First-principles data

La$_{3}$Zn$_{3}$In$_{2}$ (space group Cmcm, orthorhombic) by DFT (r2SCAN) → Zn–Zn nearest-neighbor distance 2.64 Å, Zn–In nearest-neighbor distance 2.78 Å, La–Zn nearest-neighbor distance 3.22 Å
Sr3CdRhO6 (space group R-3c) by DFT (r2SCAN) → Rh–O nearest-neighbor distance 2.02 Å, Cd–O nearest-neighbor distance 2.33 Å, Sr–O nearest-neighbor distance 2.54 Å
YZr (space group Cmcm) by DFT (r2SCAN) → avg. Bader vol. (Y) 21.1 Å^3, avg. Bader vol. (Zr) 34.7 Å^3
Cs$_{3}$OCl (space group Pnma, orthorhombic) by r2SCAN+rVV10 shifted to the HSE06 gap → photon energy hν at the 1 per micron onset of direct absorption 3.47 eV, calculated blueshift of the absorption onset from the bandgap 0.40 eV, photon energy hν at the 10 per micron onset of direct absorption 4.21 eV, α$_{dir}$(589 nm) 0.00 per μm, ideal PCE at 0.5 μm absorber thickness (direct transitions only) 1.3 %